DFT results

MgCr2O4 in Fd-3m; r²SCAN; shear modulus: 75 GPa; Young's modulus: 198 GPa
CaP in P-62m; HSE; computed band gap: 1.00 eV
Bi1 Rh1 Se1 in P2₁3; r2SCAN+rVV10; density: 10.32 g/cm³; energy above competing phases: -110 meV/atom; cohesive energy: 4.19 eV/atom [observed: density = 10.47 g/cm³ (pyrite type, 298 K, ordered, X-ray density)]
Cu9Cd3SnSb3S13 in P1; HSE; computed band gap: 1.96 eV
Na2 O3 V1 in Cmc2₁, temperature: 300; Boltzmann equation in r2SCAN+U (remark: without scattering by spins); mean lattice thermal conductivity at 300 K by the Boltzmann equation in r2SCAN+U: 3.38 W/(m K); lattice thermal conductivity in r2SCAN+U at 300 K in the worst direction: 2.68 W/(m K); ratio of the lattice thermal conductivity in r2SCAN+U at 300 K in the best direction to that in the worst: 1.7
Cs1 Ge4 Si2 Te6 Ti6 in Fmmm; r²SCAN; bulk modulus: 34 GPa
Be1 N2 Sn1 in I4̄2d; r2SCAN+rVV10; energy of formation: -0.50 eV per atom
Al2 Co4 O9 (011̄3) in P3̄c1, spin polarisation off; r²SCAN (remark: may be polar); surface energy: 2.29 J/m²
cubic ZnS, temperature: 300, grain: 20, mass of: S, mass: 16.0; Boltzmann equation in r2SCAN, with S's mass set to 16; mean lattice thermal conductivity at 300 K by the Boltzmann equation in r2SCAN, with one element's mass changed: 40.50 W/(m K); lattice thermal conductivity in its best direction at 300 K by the Boltzmann equation in r2SCAN, with one element's mass changed: 40.50 W/(m K); lattice thermal conductivity in its worst direction at 300 K by the Boltzmann equation in r2SCAN, with one element's mass changed: 40.50 W/(m K); ratio of the best direction's lattice thermal conductivity to the worst's at 300 K by the Boltzmann equation in r2SCAN, with one element's mass changed: 1.00; mean lattice thermal conductivity with one isotope of each element at 300 K by the Boltzmann equation in r2SCAN, with one element's mass changed: 46.44 W/(m K); mean width of the phonons, as a share of their frequency, at 300 K by the Boltzmann equation in r2SCAN, with one element's mass changed: 0.60 %
Au2 B1 Zr4 (211) in Fd3̄m; GGA-PBEsol; surface energy: 1.94 J/m²
Al2 C1 Te1 in Pna2₁; HSEsol; computed band gap: 2.18 eV
W5Ir2B14 in P21/m; r²SCAN; net moment: 0.00 μB per atom